Computed values

[r2SCAN+U] Pd2Co2O7 (Fd-3m): mean Bader basin volume V_Bader of Co = 8.9 Å3, mean Bader basin volume V_Bader of Pd = 11.0 Å3, mean Bader basin volume V_Bader of O = 10.2 Å3
[r2SCAN shifted to the HSE06 gap] ZrLiNaSe3 (P21/m): refractive index n at 39° from [100] (λ = 589 nm) = 2.68, refractive index n for 589 nm light polarised at 49° to the c axis = 2.91, refractive index along the b axis at 589 nm = 3.74
[r2SCAN meta-GGA] CoPr2BaS5 (I4/mcm): me* = 2.10 mₑ
[r2SCAN meta-GGA] Zn3PrAs3 (P63/mmc): dNN(Zn–As) = 2.41 Å, dNN(Pr–As) = 3.02 Å
[r2SCAN+rVV10] TaNiSe5 (Cmcm): elastic constant C44 = 4.3 GPa, elastic constant C55 = 37.0 GPa, elastic constant C66 = 8.6 GPa
[r2SCAN meta-GGA] CuCl (Pa-3): mean Bader basin volume V_Bader of Cu = 13.1 Å3, mean Bader basin volume V_Bader of Cl = 21.5 Å3
[r2SCAN meta-GGA] ScRhAl5 (P4/mmm): average Bader charge of Sc = 1.33 e, average Bader charge of Rh = -4.47 e, average Bader charge of Al = 0.63 e
[r2SCAN+rVV10 shifted to the HSE06 gap] USr3S6 (R-3c): theoretical absorption onset relative to the band gap = 0.44 eV, energy at which direct absorption first reaches 10 per micrometre = 2.77 eV, optical absorption coefficient for vertical transitions at a wavelength of 589 nm = 0.00 per μm, photovoltaic efficiency limit of a 0.5 μm film from direct optical transitions = 12.1 %